compound	symmetry	functional	elastic Debye temperature θD [K]
rhombohedral Mg2Zn3Se2Te3	#160	DFT (PBE)	222.5
InAlP2	P3m1	DFT (PBEsol)	369.7